Computed values

| Formula | Symmetry | System | Theory | Remark | Result |
|---|---|---|---|---|---|
| B diffusion along the Σ3 (112)[1-10] symmetric tilt grain boundary in fcc Rh | - | - | RPBE | the same calculation in r2SCAN missed its lab check | activation energy for migration of interstitial B along [11̄0] 0.99 eV; activation energy for migration of interstitial B along [111̄] 2.49 eV |
| third transition structure for aqueous oxidation of the Ga-Sb bond in Ga(OH)₂(H₂O)-SbH₂ (GaSb cluster) by Br₂ | - | 3 further explicit waters, etchant at 1 mol/L, multistep oxidation; at this point: Ga-Sb breaks | B3LYP-D4/C-PCM | - | Ga–Sb distance to the leaving group 3.112 Å; imag. freq. (abs. value) 66 cm-1 |
| IrAl(001)/PbZr₀.₅Ti₀.₅O₃(001)/IrAl(001) capacitor (P4mm film, Ir-terminated electrodes) under short-circuit boundary conditions | - | 16 cation planes thick, ending in (Zr,Ti)O2 below and PbO above, ordered alloy, CsCl-type IrAl strained to fit the film, abrupt single-domain model, polarized toward the top interface | r2SCAN+rVV10 | not checked against measurements; the electrode is strained by up to 5.7% | thickness-direction zero-field polarization of the structure midway through the film 84.7 μC/cm²; out-of-plane strain εzz in the middle of the film (vs. bulk at the same in-plane lattice constants) 0.1 % |
| wurtzite AlN | P63mc | Ca on Al's site next to Li on Al's site, in its lowest form at each charge | r²SCAN | not checked against measurements | relaxation volume in charge state -2 with the Fermi level at the valence band maximum 14.9 Å^3; ΔV_rel (q = -2, EF = EC) 1.4 Å^3; linear strain dependence of the formation energy under in-plane biaxial tension on (001), defect charge -2, Fermi level pinned at the valence band edge -615 meV/%; rate of change of the formation energy with uniaxial-stress tensile strain along [100], q = -2, Fermi energy at the valence band edge, lowest value over orientations -221 meV/%; max. dE_f/dε over orientations (uniaxial stress ∥ [100], tensile ε > 0, q = -2, EF = E_VBM) -215 meV/% |
| gas-phase dissociative ionization e⁻ + CuCp(CO) → CuCp⁺ + CO + 2 e⁻ | - | - | CCSD(T)//ωB97X-D3(BJ) | not checked against measurements | thermodynamic energy threshold E_thr at 0 K 9.72 eV |
| clean TiN(100) slab | - | W atom (bonded to O and 4 Cl, and to N of the surface) of intact adsorbed WOCl4, coverage 0.86 per nm² | r2SCAN+rVV10 | - | W–O bond length 1.79 Å; minimum W–Cl bond length 2.35 Å; max. W-Cl bond distance 2.56 Å; length of the W-N bond to the substrate 2.14 Å; z − z(top heavy atom of the adsorbate-free surface) 2.2 Å |
| MgO (magnesia) | - | Ga_Mg–V_O pair, charge 0, spin 1/2, about C4v symmetry, nucleus: Mg with 5 O at 2.06 to 2.11 Å, 2.86 Å from the atom with the most spin, mean of 4 alike | HSE | - | magnesium-25 quadrupole coupling constant eQV_zz/h 3.97 MHz; EFG asymmetry parameter η 0.14; ∫(ρ↑ − ρ↓) dV over the atom's Voronoi cell 0.052 electrons; integrated s spin density inside the atomic PAW sphere 0.003 electrons; Np↑ − Np↓ in the atom's PAW sphere 0.003 electrons; d-orbital spin population in the atom's PAW sphere 0.001 electrons |
| OH⁻ attack, with N(CH₃)₄⁺ present, on the Si-O bond of the BSG cluster Si(OH)₃-OB(OH)₂ in water | - | 3 further explicit waters, etchant at 1 mol/L, its parts already together, associative path | LC-ωPBE-D3(BJ)/SMD//B3LYP-D4 | this method missed its lab check | Gibbs free energy of association of the separated reactants into the reactant complex at 25 °C -28.2 kJ mol⁻¹; Gibbs free energy of the first transition state (Si-O bond formation and 2 H transfers) relative to the separated reactants at 25 °C 29.0 kJ mol⁻¹; Gibbs free energy of the intermediate (adduct) relative to the separated reactants at 25 °C -5.8 kJ mol⁻¹; Gibbs free energy of TS2 (Si–O bond cleavage) relative to the separated reactants at 25 °C 13.3 kJ mol⁻¹; Gibbs free energy of the product complex relative to the separated reactants at 25 °C -30.8 kJ mol⁻¹ |
| gas-phase ligand exchange between WOF₄ and SiCl₄ to form WOClF₃ and SiCl₃F | - | - | CCSD(T)//ωB97X-D3(BJ) | not checked against measurements; part of the path wasn't followed, so the barrier may be higher; its basis overbinds saddles with such heavy atoms, so the barrier is probably too low | ΔH‡ (298 K, singlet, vs. separated reactants) 71.7 kJ mol⁻¹ |
| the second transition state in the aqueous cleavage of the Si-Si bond of SiF3-SiH3 (a cluster model of silicon) by HF2⁻ with NH4⁺ | - | 3 further explicit waters, etchant at 1 mol/L, its parts already together, associative path; at this point: Si-F forms and H transfer | B3LYP-D4/C-PCM | - | silicon–silicon separation along the bond to the leaving group 2.352 Å; imag. freq. (abs. value) 162 cm-1; Si···F distance for the bond being formed 2.343 Å; ∠(incoming group···central atom–leaving group) 78 deg |
| In-Ga-O in the amorphous phase (In:Ga at. ratio 1:5) | - | Ga atom (bonded to 5 O; to 4 O without the defect; 3.36 Å from the defect) at an O vacancy holding one H (charge +1; as H on metal; the missing O was bonded to 3 Ga; nearest metals Ga at 1.8 Å, Ga at 2.0 Å, Ga at 2.1 Å, Ga at 3.1 Å and Ga at 3.6 Å) | LAK on r2SCAN geometries | such values missed their lab check; a learned potential made the glass | ⁷¹Ga quadrupolar coupling constant C_Q -21.8 MHz |
| ordered Mg₀.₅Zn₀.₅Se | P4̄m2 | point defect Pt_Mg, an ordered alloy, with the pure elements as reservoirs | HSE | a hybrid suits this metal reservoir poorly; not checked against measurements | E_form (EF at midgap) 3.79 eV; preferred defect charge q with the electron chemical potential at mid-gap 0.00 e; formation energy at the VBM for charge state +1 2.95 eV; formation energy at the VBM for charge state 0 3.79 eV; formation energy at the VBM for charge state -1 5.70 eV; formation energy at the VBM for charge state -2 8.44 eV |
| hydroxylated α-phase Al₂O₃(0001) slab with 5.1 on-top OH and 5.1 bridging OH per nm² | - | reaction O-H* + SiH(NMe2)3 → O-SiH(NMe2)2* + HNMe2 (first ligand exchange), 1.37 nm² cell | RPBE//r2SCAN+rVV10 | r2SCAN+rVV10 missed its lab check on barriers; a lower path may exist | activation energy from the adsorbed state 1.12 eV; apparent barrier referenced to separated reactants 1.67 eV; backward barrier from the adsorbed products 1.85 eV; Ea,overall incl. desorption (largest energy increase from any state to a later one) 1.67 eV |
| wurtzite ZnO with 25% Ca on the cation sublattice | - | (0001) film at -1% biaxial strain, one quasi-random Zn36Ca12O48 cell, lowest unconstrained path found for polarization reversal in 48 formula units | r2SCAN+rVV10 | not checked against measurements | ferroelectric switching barrier 48.2 meV per formula unit |
| Nb_Hf in the TiN(001)/a-HfO₂/TiN(001) stack with 5.2 excess O per nm² | - | 2.6 Å from the electrode's outer plane at interface 1, at a site bonded to 1 N + 7 O, 8.6×10¹³ per cm² | LAK | one site in one model; not checked against measurements | formation energy at the electrode's Fermi level (against bcc Nb and hcp Hf) 2.54 eV |
| Nb₄N₃ | I4/mmm | vacancy-mediated migration of Re, on Nb's site, paired with a vacancy of Nb | RPBE on r2SCAN geometries | the same calculation in r2SCAN missed its lab check | Q at fixed vacancy concentration 3.32 eV |
| o-hafnium dioxide | Pca2₁ | F_O–N_O pair, charge -1, spin 1/2, on the O site with 3 Hf at a mean 2.10 Å and the O site with 4 Hf at a mean 2.18 Å, about C1 symmetry | r2SCAN on HSE06 geometries | this charge is never the stable one; the electron may be partly the host's own | integrated spin density summed over all F sites 0.01 electrons; integrated spin density summed over all Hf sites 0.65 electrons; integrated spin density summed over all N sites 0.00 electrons; integrated spin density summed over all O sites 0.35 electrons |
| SiO2 on Si(110) | - | Si vacancy (charge 0; 8.6 Å into the Si from the interface; nearest its centre are Si at 2.0 Å, Si at 2.0 Å and Si at 2.1 Å) in a stack | PBEsol on HSE06 geometries | atoms' shifts narrowly missed their lab check; one small model of the interface | initial-state ΔBE(Si 2p) due to the defect (single atom, lower ΔBE of 2 site types 2.0 Å from defect center) 0.41 eV; defect-induced Si 2p core-level binding energy shift (initial-state approximation, single atom at 2.0 Å from the defect centre, higher-valued of 2 groups there) 0.58 eV; defect-induced ΔEB(Si 2p) (initial state, averaged over 2 atoms 2.1 Å from the defect center) 0.45 eV; defect-induced ΔEB(Si 2p) (initial state, averaged over 3 atoms 3.5 Å from the defect center) 0.27 eV; initial-state Si 2p XPS shift produced by the defect at a single atomic site 3.6 Å from its center 0.25 eV; defect-induced ΔEB(Si 2p) (initial state, averaged over 3 atoms 3.8 Å from the defect center) -0.05 eV |
| bare diamond(100), with symmetric dimers (2×1) | - | surface C atom (bonded to 3 C, and to Cl of the adsorbate; 0.1 Å above the adsorbate-free surface's top heavy atom) beside intact adsorbed HfCl4, coverage 0.99 per nm² | r2SCAN ΔSCF on r2SCAN+rVV10 geometries | its lab check passed, but had no case like this; a lower magnetic state wasn't used | BE(C 1s) relative to E_vac of the surface prior to adsorption (single-line experimental calibration) 291.81 eV; C 1s core-level shift with respect to the substrate line 0.85 eV; C 1s core-level shift excluding final-state screening, relative to the same line of the substrate 1.08 eV; screening component of the substrate-referenced carbon 1s binding-energy shift -0.23 eV |
| baddeleyite (zirconium oxide) | - | Si_Zr–V_O pair, charge -1, spin 1/2, on the O site with 3 Zr at a mean 2.09 Å, about C1 symmetry, nucleus: Zr with 6 O at 2.03 to 2.20 Å, 3.45 Å from the atom with the most spin | r2SCAN on HSE06 geometries | - | CQ(⁹¹Zr) -67.5 MHz; ∫(ρ↑ − ρ↓) dV over the atom's Voronoi cell 0.033 electrons |
| C replacing Si near the SiO₂/4H-SiC interfaces on both polar faces (model 3) | - | 3.8 Å into the 4H-SiC from interface 2, the C face, (000-1), of 4H-SiC against SiO2, at a site bonded to 4 C | HSE | one site in one model; shallow levels aren't counted | stable charge state q for all Fermi levels in the 4H-SiC gap 0.00 e |
| Zn(C2H5)2 adsorbed on Ru(0001) precovered with 2.5 acac per nm² | - | 1.59 nm² cell, acac: acetylacetonate | rev-vdW-DF2 | this method missed its lab check on clean surfaces; an adsorbed state may be short-lived; only a state on top of the layer, and a chemisorbed one may have been missed | adsorption energy E_ads (negative = bound) -0.52 eV |
| α-cristobalite SiO₂(101) surface with 4.9 single silanols/nm² | - | etch step (*CH2)SiF3 + HCl(g) → *CH3 + SiClF3(g) (HCl breaking the last Si-C back bond), 1.63 nm² cell | HSE06-D3(BJ)//r2SCAN+rVV10 with a CCSD(T) cluster correction | r2SCAN+rVV10 missed its lab check on barriers | activation energy from the adsorbed state 2.44 eV; ΔE‡ measured from the separated reactants 1.99 eV; backward barrier from the surface-bound products 2.69 eV |
| (0001)-oriented β-Si₃N₄ covered by NH₂ and NH species at respective areal densities of 6.0 and 6.0 per nm² | - | etch step (*N)2(*NH)Si(CH3) + H2O(g) → (*N)2(*NH)Si(OH) + CH4(g) (H2O replacing CH3), 1.50 nm² cell | r2SCAN+rVV10 | the saddle may be that of another motion; charges from the smooth valence density | Bader charge QB (reacting Si, TS) 2.93 e; Bader charge QB (reacting C, TS) -0.04 e; Bader charge QB (reacting O, TS) -1.33 e; Bader charge QB (reacting H, TS) 0.11 e |